Simulation summary

PET-OMAD-S (machine-learned potential) gives Hf2NbCN2 in I4/mmm a lowest optical phonon at the zone centre (negative if imaginary) of 125.4 cm⁻¹.

SevenNet-0 (machine-learned potential) gives AlPtMoTi in Pmmm, no. 47 a lowest optical phonon at the zone centre (negative if imaginary) of 93.24 cm⁻¹.